{"compound": "NaIn2GaF6", "space_group": "Fm-3m", "system": "Al(Ga) center, substitution level 1/4", "method": "r2SCAN", "substitution energy [eV]": -3.7}
{"compound": "WRu2Ni", "space_group": "P4/mmm", "system": "neutral N interstitial, 32-atom cell", "method": "PBEsol", "density of states within about 0.4 eV of the Fermi level [states/eV per atom]": 0.746}
{"compound": "Sr6Ga5N", "space_group": "R-3c", "method": "r2SCAN", "formation energy [eV per atom]": -0.6}
{"compound": "CaAuZn3", "space_group": "Cmcm", "system": "(110) surface, 20.5 Å film", "method": "r²SCAN+D3(BJ)-ATM+SOC", "work function [eV]": 3.8}
{"compound": "Pt4Ni3Al2", "space_group": "C2/m", "system": "Pd(Pt) center (next to 4 Al, 4 Ni and 4 Pt), substitution level 1/16", "method": "r2SCAN", "lattice constant a [Å]": 8.042, "lattice constant b [Å]": 3.859, "lattice constant c [Å]": 7.896, "mean distance from the doped site to its 12 nearest neighbours [Å]": 2.677, "change in volume per atom [%]": -0.100}
{"compound": "TiMoN2", "space_group": "P63/mmc", "system": "Nb substituting for Mo, 1 in 8", "method": "PET-OMat-S (machine-learned potential)", "substitution energy [eV]": -1.3}
{"compound": "Mo8Ga40Ge", "space_group": "R-3", "system": "neutral V(Ga) center (site 7 of 8), 49-atom simulation cell", "method": "r2SCAN", "computed gap between filled and empty levels [eV]": 0.000}
{"compound": "Cs5Br3I2", "space_group": "C2/m", "system": "neutral V(Br) center (5-fold site), 30-atom simulation cell", "method": "r2SCAN", "mean outward shift of the defect site's first shell of neighbours [Å]": -0.051, "largest shift of a host atom [Å]": 0.100}
{"compound": "InGa4AlSb6", "space_group": "Cm", "system": "neutral Ga vacancy (site 2 of 2), 36-atom cell, from the pure elements", "method": "r2SCAN", "remark": "doubtful", "formation energy [eV]": 2.3}
{"compound": "Al4SnSiSe2", "space_group": "I-4", "method": "WC", "bulk modulus [GPa]": 56}
{"compound": "Sc2MoMn", "space_group": "P4mm", "method": "r²SCAN+rVV10", "remark": "doubtful: the reference from which the result counts may be unsound", "formation energy [eV per atom]": 0.1}
{"compound": "Ra2TeF2", "space_group": "I4/mmm", "system": "Sb(Te) center, substitution level 1/5", "method": "PBEsol", "remark": "doubtful: differences from other cells or methods may come from unequal k-meshes, smearings or other settings", "largest spin moment on one atom [μB]": 0.225}
{"compound": "In2B2PAs3", "space_group": "Cm", "method": "HSE12s", "computed band gap [eV]": 0.4}
{"compound": "RbTl3I4", "space_group": "Cmmm", "system": "neutral V(Rb) center, 32-atom simulation cell", "method": "HSE06", "computed widest gap near the Fermi level [eV]": 3.051, "computed gap between filled and empty levels [eV]": 0.000}
{"compound": "Cd3ZnS3Se", "space_group": "Amm2", "system": "In(Cd) center (next to 2 S and 2 Se), substitution level 1/12", "method": "r2SCAN", "substitution energy [eV]": 0.9}
{"compound": "C14 Laves phase KNa2", "method": "r2SCAN", "lattice constant a [Å]": 7.456, "lattice constant c [Å]": 12.30, "experiment": "a = 7.48, c = 12.27 Å (MgZn2 type (C14))"}
{"compound": "VNi2Te3", "space_group": "P2_1/m", "system": "neutral Vac(Ni) center (8-fold site), 24-atom cell, μ_i = μ_i(pure element)", "method": "HSE06+D3(BJ)", "remark": "doubtful: it includes the strain energy of another functional's geometry", "formation energy [eV]": 1.1}
{"compound": "Nb2NiAs", "space_group": "P2_1/m", "system": "(010) facet, 7.2 Å slab", "method": "PBEsol", "work function [eV]": 4.0}
{"compound": "BaAu2", "space_group": "I4_1/amd", "system": "(110) facet, 9.4 Å slab", "method": "r2SCAN", "work function [eV]": 2.7}
{"compound": "Ti2IrSi2", "space_group": "C2/m", "system": "(010) facet, 3.9 Å slab", "method": "r2SCAN", "density of states within about 0.2 eV of the Fermi level [states/eV per atom]": 0.943}
{"compound": "Zr3IrRhAuZn3", "space_group": "P3", "system": "Ag(Ir) center, substitution level 1/6", "method": "HSE06", "density of states within about 0.4 eV of the Fermi level [states/eV per atom]": 0.518}
{"compound": "AlB2-type vanadium diboride", "system": "Ga(B) center, substitution level 1/16", "method": "N12", "density of states within about 0.4 eV of the Fermi level [states/eV per atom]": 0.431}
{"compound": "CuAlSSe", "space_group": "Cc", "method": "PET-OMat-S (machine-learned potential)", "remark": "without LO-TO splitting", "highest zone-center phonon frequency [cm⁻¹]": 413}
{"compound": "Y7Ga3N2", "space_group": "P2/m", "system": "Sn(Ga) center (16-fold site), substitution level 1/6", "method": "r2SCAN", "lattice constant a [Å]": 4.764, "lattice constant b [Å]": 4.632, "lattice constant c [Å]": 12.24, "mean distance from the doped site to its 16 nearest neighbours [Å]": 3.558, "change in volume per atom [%]": 0.914}
{"compound": "Zr2Ag", "space_group": "I4/mmm", "method": "r2SCAN", "density of states within about 0.4 eV of the Fermi level [states/eV per atom]": 0.672}
{"compound": "Ag3In2Sb2", "space_group": "P-1", "method": "vdW-DF-C09", "remark": "doubtful: the cells may differ in a second way, such as a distortion that only some of them made, so their differences needn't come from the stated change", "density of states within about 0.4 eV of the Fermi level [states/eV per atom]": 0.349}
{"compound": "LuPdSn", "space_group": "P31m", "system": "neutral V(Pd) center (next to 3 Lu and 6 Sn), 27-atom cell, μ_i = μ_i(pure element)", "method": "r2SCAN", "formation energy [eV]": 2.0}
{"compound": "Ti2Au2Al3Ga", "space_group": "Fmmm", "method": "PBEsol", "formation energy [eV per atom]": -0.5}
{"compound": "spinel magnesium orthogermanate", "system": "Pt(Ge) center, substitution level 1/8", "method": "r2SCAN", "lattice constant a [Å]": 8.292, "mean distance from the doped site to its 4 nearest neighbours [Å]": 1.981, "change in volume per atom [%]": 1.593}
{"compound": "Sc2SnS4", "space_group": "P4/mmm", "system": "N substituting for S (next to 4 Sc and 2 Sn), 6.25% N", "method": "optB88-vdW", "density of states within about 0.4 eV of the Fermi level [states/eV per atom]": 0.288}
{"compound": "LaCu2Sb2S2O4", "space_group": "I4/mmm", "system": "neutral V(Cu) center, 44-atom simulation cell", "method": "HSE06+D3(BJ)", "density of states within about 0.4 eV of the Fermi level [states/eV per atom]": 0.229}
{"compound": "Zr3Te2", "space_group": "I4/mmm", "system": "I(Te) center, substitution level 1/10", "method": "LDA", "density of states within about 0.4 eV of the Fermi level [states/eV per atom]": 0.734}